formula & symmetry & theory & calculated band-gap energy [eV] \\
\hline
Rb4Pu3SnTe8 & R-3m & r2SCAN+rVV10 & 0.00 \\
Rb4Ac3PuO8 & R-3m & r2SCAN & 0.81 \\
C11H9Cl2N3O5 & P-1 & HSE06 & 3.55 \\
K5TcO4Cl2 & Amm2 & HSE06 & 2.79 \\
RbNiPS4 & I4/mcm & HSE06 & 2.89 \\
Y3ScC2Se2 & P3m1 & r2SCAN & 0.12 \\
C9H12ClN3O3Zn & P-1 & HSE06 & 3.20 \\
BiBO3 & P21/c & HSE06 & 4.43 \\
KNaPaTe3 & P21/m & r2SCAN+rVV10 & 0.77 \\
K2NaScO3 & Cmme & HSE06 & 4.25 \\
CsRb2InCl6 & P21/c & r2SCAN+rVV10 & 4.41 \\
Ba2UCd2As4 & C2/m & HSE06 & 0.75 \\